Computed values

Calculations on TiMoN2 (P-3m1) with DFT (PBE) yield a ΔHf of -1.03 eV atom⁻¹. With DFT (PBE), we obtain for the Pt2CuAl6 (100) surface (I4/mmm) (4.2 Å film) an E_vac − EF of 4.40 eV. With DFT (LDA), we obtain for a sheet of Bi2Te2Se (R-3m) (3 layers) a cleavage energy Ecl of 0.27 J m-2. With vdW-DF-cx, we obtain for the LuNaSSe (100) surface (I41md) (11.2 Å film) an electron affinity of 2.87 eV. With DFT (r2SCAN), we obtain for tungsten at the niobium position (W_Nb) in cubic Laves phase NbCr2 (1 in 8) a substitution energy of 0.48 eV. With DFT (PBEsol), we obtain for the WMoSi4 (110) surface (Cmme) (5.9 Å film) an E_vac − EF of 4.91 eV. Calculations on a (001) film of SrH2 (about 14 Å thick) with DFT (PBE) yield a calculated smallest direct gap of 2.990 eV. With RPBE, we obtain for the O3-NaScO2 (11-20) surface (7.9 Å film) a calculated energy band gap of 3.20 eV. Calculations on Si5Ge3 (P-43m) with DFT (PBEsol) yield a calculated energy band gap of 0.44 eV. With DFT (r2SCAN), we obtain for CaCd3C4O12 (P-1) an atomic volume of 12.1 A^3/atom. Calculations on the Lu2Pd2In (100) surface (P4/mbm) (7.6 Å film) with DFT (PBEsol) (remark: doubtful: the k-mesh, or the interpolation on it, may be too coarse) yield a density of electronic states g(E) within roughly 0.2 eV on either side of the Fermi level of 0.614 states/eV per atom. Calculations on SnGeO4 (P21/c) with DFT (PBE) yield a mean Sn–neighbor distance (6 nearest neighbors) of 2.076 Å. Calculations on the Ti2CN (110) surface (P4/mmm) (4.2 Å film) with DFT (r2SCAN) yield an E_vac − EF of 3.17 eV. With DFT (PBE), we obtain for Zr3TiN2 (Amm2) a ΔHf of -1.23 eV atom⁻¹. Calculations on SnGe2Si5 (Pm) with MACE-MPA-0 (machine-learned potential) yield a compression modulus of 75 GPa. With DFT (PBEsol), we obtain for the In2Ga2As3Sb (11-20) surface (R3m) (10.6 Å film) an electron affinity of 4.16 eV.